Calculated properties

An In atom (bonded to 6 O; 2.98 Å from the defect) at interstitial H (charge +1; as a hydroxyl; nearest metals Zn at 2.5 Å, Ga at 2.5 Å, In at 2.6 Å, Ga at 2.7 Å and In at 2.8 Å) in amorphous In-Ga-Zn-O (In:Ga:Zn = 2:1:1) was studied in HSE06 on r²SCAN geometries (remark: such values missed their lab check, which had only other elements; a learned potential made the glass), where its quadrupole coupling constant C_Q of ¹¹⁵In equals 245 MHz.
Within rev-vdW-DF2, the reaction MoH2Cp2* + H* → MoH2(Cp)* + CpH* on Si-terminated Mo3Si(110) (remark: this method missed its lab check; the saddle is only one stage's, and another may be higher; DFT didn't follow the whole path) is found to have an activation energy relative to the separately adsorbed reactants of 0.65 eV.
Within B2GP-PLYP-D3(BJ)//ωB97X-D3(BJ), the dissociative attachment process e + SnH<sub>3</sub>(CF<sub>3</sub>) → H⁻ + SnH<sub>2</sub>(CF<sub>3</sub>) in the gas phase (remark: not checked against measurements) is found to have a reaction threshold energy from thermochemistry at 0 K of 2.64 eV.
the reaction Ni(Cp)* → Ni* + (Cp)* on Si-terminated NiSi2(111) was studied in rev-vdW-DF2 (remark: this method missed its lab check), where its E<sub>TS</sub> − E<sub>IS</sub>, with the adsorbed reactant as initial state equals 0.51 eV.
dissociation of adsorbed AlH(CH<sub>3</sub>)<sub>2</sub>Cl into Al(CH<sub>3</sub>)<sub>2</sub>Cl* and H* on Al-terminated Al<sub>3</sub>Ti(110) was studied in harmonic transition-state theory on optB88-vdW//rev-vdW-DF2 (remark: the same calculation in rev-vdW-DF2 missed its lab check on barriers; no saddle was found on the path), where its log₁₀ of the forward rate constant k<sub>f</sub> (s⁻¹) at 200 °C equals 11.8, its log₁₀ of the forward rate constant k<sub>f</sub> (s⁻¹) at 300 °C equals 12.3 and its log₁₀ of the forward rate constant k<sub>f</sub> (s⁻¹) at 400 °C equals 12.6.
Within CCSD(T) with measured sublimation enthalpies and rev-vdW-DF2's formation energy of the solid, the reaction Rh(acac)(CO)2(g) + Al(CH3)3(g) → RhAl(s) + CH3CCC(CH3)O(g) + C2H2(g) + 3 CO(g) + 4 H2(g) (acac: acetylacetonate) is found to have a ΔH<sub>rxn</sub>(298 K) of 4.38 eV.
Intact adsorbed TiCl4 on pristine RuAl (110) facet (areal coverage of 1.00 per square nanometer) was studied in r²SCAN on r²SCAN+rVV10 geometries (remark: partly dissociated, with a bond stretched by over 18%; at best metastable, as a reacted form is lower), where its work function of the adsorbate-covered surface equals 4.98 eV.
half-Heusler MgCuBi (F-43m) (r2SCAN structure) was studied in r²SCAN + SOC, where its Sharvin conductance per unit area through the (001) plane equals 0.166 ×10¹⁵ S/m², its Sharvin conductance per unit area through the (110) plane equals 0.187 ×10¹⁵ S/m² and its Sharvin conductance per unit area through the (111) plane equals 0.200 ×10¹⁵ S/m².
Within ωB97M-V/SMD//B3LYP-D4, the aqueous cleavage of the Si-N bond of Si(OH)3-NH2 (a cluster model of silicon nitride) by F⁻ (3 further explicit waters, etchant at 1 mol/L, an alternative to the lowest path found, associative path) (remark: this method missed its lab check; ωB97M-V's Si-N barriers are far below those from measured etch rates) is found to have a Gibbs energy of activation at 25 °C taken as the largest increase from the reactants or any preceding minimum of 61.5 kJ mol⁻¹.
Within transition-state theory on optB88-vdW//r²SCAN+rVV10, the reaction Hf(NEtMe)4 → HfC12H32N4(H)* (in which the surface's O-H bond parts, with what it took from the surface in brackets; Hf(NEtMe)4 = tetrakis(ethylmethylamido)hafnium) at a full inhibitor layer of trimethoxy(propyl)silane (bound by Si(nPr)(OMe)3 + H* → SiC5H13O2* + CH4O; 2.5 per nm²) on a-HfO<sub>2</sub> with an OH site density of 6.7 sites/nm² (1.19 nm² surface unit cell, gas-phase pressure of 10 Pa) (remark: not checked against measurements; an unconfirmed saddle; one patch of a glass that a learned potential made; other bonds change too; the product can fall back, so it assumes a further step that takes 1 s; with estimated vibrations) is found to have a log10 of the net rate per site in s⁻¹ at 150 °C, for this reaction in the absence of competing ones of -19.3, a log10 of the net rate per site in s⁻¹ at 250 °C, for this reaction in the absence of competing ones of -19.2 and a log10 of the net rate per site in s⁻¹ at 350 °C, for this reaction in the absence of competing ones of -19.3.
the reaction CHF<sub>2</sub>⁺(g) → CF<sub>2</sub>⁺(g) + H(g) was studied in ωB97M-V//ωB97X-D3(BJ) (remark: not checked against measurements), where its E<sub>diss</sub> at 0 K equals 5.42 eV.
InP (F-43m) with C on 6.25% of the P sites (1.2×10²¹ cm⁻³) (periodic array of neutral dopants, at the undoped r2SCAN+rVV10 lattice, no spin-orbit coupling) was studied in r2SCAN (remark: not checked against measurements), where its carrier group velocity at the Fermi surface divided by that of the pristine host band, corrected for the array's zone folding equals 0.97, its band-unfolding weight on the Fermi surface equals 97 %, its C character of the band at the Fermi surface equals 5.5 % and its wavefunction weight of the undoped band on the replaced atom at k<sub>F</sub> equals 4.6 %.
CHOH adsorbed on Al/Ni-terminated NiAl(110) was studied in r²SCAN+rVV10//rev-vdW-DF2 (remark: the same calculation in rev-vdW-DF2 missed its lab check), where its E<sub>f</sub> [CH<sub>4</sub>(g)/H<sub>2</sub>O(g)/H<sub>2</sub>(g) reference] equals 1.98 eV.
Within r²SCAN+rVV10, the etch step H2O2(g) → H2O (near the surface, with no covalent bond to it) + O (on a further Si and its neighbour Si), with the surface's Si-Si parted (the first reaction of H2O2 near the Si-Si dimer bond of (*Si)2(*SiH)SiH; biaxially strained by +2%) on hydrogen-passivated Si(100)-2×1 surface with one hydrogen atom on each dimer atom (cell area 1.23 nm²) is found to have a TS bond distance of the O–O bond cleaved in the reaction of 1.72 Å and a TS imaginary frequency (lower bound) of 397 cm⁻¹.
Within r²SCAN ΔSCF on r²SCAN+rVV10 geometries, a C atom (bonded to 3 H and Si; C-Si 1.88 Å; one of 4 alike) of gaseous (bis(trimethylsilyl)amido)diethylindium (InEt2(hmds)) (isolated molecule) (remark: its lab check passed, but lacked some of these elements) is found to have a C 1s XPS binding energy on the vacuum scale with single-line experimental calibration of 289.26 eV, a XPS chemical shift of C 1s vs. C bonded to 4 H in CH<sub>4</sub>(g) of -1.58 eV, an initial-state contribution to the C 1s core-level shift relative to C bonded to 4 H in gas-phase CH<sub>4</sub> of -0.48 eV and a final-state effect on the C 1s core-electron binding energy shift from C bonded to 4 H in gaseous CH<sub>4</sub> of -1.10 eV.
Within r²SCAN+rVV10//rev-vdW-DF2, the ligand-loss step Ti(cyclo[CCHCHCHCHCH])(ad) → cyclo[CCHCHCHCHCH](ad) + Ti(ad) on the N/Ti-terminated (100) facet of TiN (remark: the same calculation in rev-vdW-DF2 missed its lab check; no saddle was found on the path; the top lies below the separated reactants or products) is found to have an activation energy along the proposed path, from the adsorbed reactant of 1.70 eV.
Within HSE06 on r²SCAN+rVV10 geometries, tetragonal P42/nmc ZrO<sub>2</sub> with Mg substituting 3.12% of the cation sites and charge-compensating vacancies on 1.56% of the O sites (Zr<sub>31</sub>MgO<sub>63</sub> SQS supercell, one configuration, matched to the polar phase's (111) plane at +3% biaxial strain, own lowest-energy orientation) (remark: not checked against measurements; the tetragonal cell is distorted, and is tetragonal only on average) is found to have a computed band gap (counting any defect levels) of 5.37 eV.
Within binary-encounter-Bethe (BEB) theory on Hartree-Fock orbitals with an ωB97M-V threshold, gaseous Zn(CH2Ph)Cl (name: (benzyl)chlorozinc) (remark: not checked against measurements) is found to have a maximum of the total ionization cross section σ<sub>ion</sub>(E) for electron collisions of 20.4 Å² and an electron energy at which the ionization cross section peaks of 75 eV.
the reaction CH3OH* → CH3O* + H* on Mo(110) precovered with 2.3 (Cp) per nm² (1.75 nm² cell) was studied in RPBE//rev-vdW-DF2 (remark: the barrier may be too high, as the path starts above the reactants' lowest state), where its reverse activation barrier from the separately adsorbed products equals 1.70 eV.
The reaction HF(g) → HF(surface, split or whole) on β-Si<sub>3</sub>N<sub>4</sub>(0001) precovered with 6.0 F nm⁻² and 6.0 NH nm⁻², with a further 1.3 HF nm⁻² adsorbed (1.50 nm² supercell) was studied in rev-vdW-DF2//r²SCAN+rVV10 (remark: not checked against measurements; a rebuilt layer, which a real surface needn't reach), where its mean reaction energy between zero coverage and this coverage equals -0.82 eV and its interval-averaged reaction energy (coverage from 0.7/nm² to the current coverage) equals -1.33 eV.
Within ωB97M-V/SMD//B3LYP-D4, the aqueous cleavage of the Si-Sn bond of SiF3-SnH3 (a cluster model of SiGeSn) by HF2⁻ (3 further explicit waters, etchant at 1 mol/L, associative path) (remark: this method missed its lab check) is found to have a relative Gibbs energy of the pre-reactive complex (25 °C, separated reactants as zero) of 17.3 kJ mol⁻¹, a ΔG(INT1, adduct) at 25 °C relative to separated reactants of -11.2 kJ mol⁻¹, a ΔG(TS2, Si–F formation + H transfer) vs. separated reactants at 25 °C of 1.2 kJ mol⁻¹, a Gibbs free energy of the second intermediate (adduct) relative to the separated reactants at 25 °C of -18.9 kJ mol⁻¹, a Gibbs free energy of TS3 (Si-Sn bond cleavage) relative to the separated reactants at 25 °C of -9.7 kJ mol⁻¹ and a G(Int3) − G(separated reactants) at 25 °C (Int3: bond cleaved, new group on the centre) of -24.2 kJ mol⁻¹.
Within optB88-vdW//rev-vdW-DF2, the reaction CH3C(O)CC(CH2)O* → CH3C(O)CC(CH)O* + H* on Ir(211) (remark: the same calculation in rev-vdW-DF2 missed its lab check) is found to have an E<sub>TS</sub> − E<sub>IS</sub>, with the adsorbed reactant as initial state of 0.77 eV.
Within r²SCAN+rVV10, an anatase-type TiO<sub>2</sub>–GeO<sub>2</sub> superlattice with (001) stacking (1/1 cation monolayers per period, unstressed, I-4m2 phase, axes as in the undistorted anatase cell, a ≤ b) (remark: this method missed its lab check) is found to have a frequency of the soft mode polarized along a of 319 cm⁻¹, a soft phonon frequency for polarization along b of 319 cm⁻¹, a polar soft-mode frequency ω<sub>SM</sub> along c of 467 cm⁻¹, a soft-mode fraction of the ionic dielectric constant along a of 0.27, a b-axis soft-mode contribution normalized to the b-axis ionic dielectric constant of 0.27 and a soft-mode dielectric strength normalised to the sum over all polar phonons (E ∥ c) of 0.95.
Within PBEsol + Landauer transport, Sc at the Σ5 (210)[001] symmetric tilt grain boundary in fcc Cu (substituting for Cu, 1.17 solute atoms per nm²) (remark: the same calculation in r2SCAN missed its lab check on pure metals' clean boundaries; the solute changed the boundary's structure; may not be converged) is found to have an additional specific resistance due to the solute of 0.086 fΩ m², a RA of 0.225 fΩ m², an electron reflection coefficient R (mean) of 20.7 % and a ballistic Landauer conductance per unit area of 0.9196 ×10¹⁵ S/m².
the aqueous cleavage of the In-P bond of InCl2(H2O)-PH2 (a cluster model of InP) by water (3 further explicit waters, in pure water, hydrolysis) was studied in B3LYP-D4/C-PCM (remark: this method missed its lab check; the metal has fewer neighbors than in many solids, so may react far more easily than its film; the metal may hold too few waters; ωB97M-V's barriers on metals are below measured ones), where its increase in Gibbs energy at 25 °C across the pair of points setting the barrier in ωB97M-V equals 67.6 kJ mol⁻¹.
Within HSE06, one N atom replacing one O atom in amorphous In-Zn oxide (In:Zn atomic ratio 1:5) (at an O position whose bonds measured 1.98 and 2.01 Å to Zn and 2.16 and 2.23 Å to In before the defect was created) (remark: a learned potential made the glass; not checked against measurements, and a related check on crystals missed; a single hole may be bound too weakly; one site in one model) is found to have a (+/0) donor level below the conduction band of 0.68 eV, a (0/-) acceptor level below the conduction band of 0.75 eV, a (+/0) donor level above the valence band of 1.31 eV and a (0/-) acceptor level above the valence band of 1.24 eV.
Within rev-vdW-DF2, antiparallel bilayer PtS<sub>2</sub> with AbC AcB stacking (under a normal load of 4 GPa, stacking sequence read from the bottom, uppercase = anion) (remark: not checked against measurements) is found to have an electrostatic potential jump from the vacuum below to the vacuum above of 156.6 mV, an interlayer shear frequency ω<sub>S</sub> in the rigid-layer model of 29.7 cm⁻¹, an interlayer breathing mode of rigid layers of 50.2 cm⁻¹ and a change in average atomic-site electrostatic potential from the bottom layer to the top layer of 143.2 mV.
Sc on Pt's site in Pt (Fm-3m) was studied in RPBE (remark: the same calculation in PBEsol missed its lab check), where its one third of the trace of the isotropic elastic dipole tensor, Tr(P)/3 (positive if the defect expands the lattice) equals 3.3 eV.
Within HISS, self-trapped holes (a peroxide at charge +2) in amorphous Ga-Zn oxide (Ga:Zn = 2:1) (on atoms within a few Å of an O site at the top of the valence band, originally bonded to Zn at 1.81 Å, Zn at 1.84 Å, Zn at 1.91 Å, Fermi level at the conduction band minimum, against the perfect film) (remark: a learned potential made the glass; not checked against measurements, and a related check on crystals missed; a single hole may be bound too weakly; one site in one model) is found to have a formation energy at charge +1 of 3.28 eV.
Within optB88-vdW//rev-vdW-DF2, the dissociation of Ti(CH<sub>3</sub>)<sub>2</sub>* into Ti(CH<sub>2</sub>)(CH<sub>3</sub>)* and H* on the Si-terminated TiSi(210) surface (lattice parameters b < c < a) (remark: the same calculation in rev-vdW-DF2 missed its lab check) is found to have an E<sub>TS</sub> − E<sub>IS</sub>, with the adsorbed reactant as initial state of 1.08 eV.
gaseous Mg(O2CH)2 (name: bis(formato)magnesium) was studied in PBE0-D3(BJ)//ωB97X-D3(BJ) (remark: not checked against measurements; the ion is at best metastable), where its adiabatic electron affinity E<sub>ea</sub> equals 0.18 eV and its anion vertical electron detachment energy (VEDE) equals 1.10 eV.
Within rev-vdW-DF2//r²SCAN+rVV10, the reaction Ca(acac)* + F* + Sn(acac)2(g) → Ca(acac)2* + SnF(acac)(g) at a top Ca atom (originally bonded to 7 F) on (111) CaF<sub>2</sub> (1.52 nm² supercell) (remark: not checked against measurements; crowded by its periodic images) is found to have a ligand uptake energy (negative = exothermic) of 0.24 eV.